DFT results

RPBE gives the (311) face of fluorite-type LaH2 in No. 225 (d_slab = 10.1 Å) a work function of 2.37 eV.